## Ni-site Zr at the [1-10] symmetric tilt Σ3 (112) grain boundary in CsCl-type NiAl, substituted for Ni where the boundary is most open, one solute atom per 0.80 nm² of grain boundary
r2SCAN meta-GGA results
remark: not checked against measurements
E_seg vs. substitutional solute in bulk NiAl (E_seg < 0: segregation favored): -0.97 eV